DFT results

r²SCAN predicts that monoclinic TiPr$_{2}$N$_{3}$ (space group C2/c) has a formation energy of -1.59 eV atom⁻¹.